DFT results

aluminum antimonide, point defect Gd_Al by r2SCAN+rVV10 → number of unpaired non-4f electrons (q = +1) 1, number of unpaired non-4f electrons (q = 0) 0.0, number of unpaired non-4f electrons (q = -1) 1
anatase titanium dioxide, point defect Er_Ti by r2SCAN (remark: the spin is unsure) → number of unpaired non-4f electrons (q = +3) 2, number of unpaired non-4f electrons (q = +1) 0.0, number of unpaired non-4f electrons (q = -1) 0.0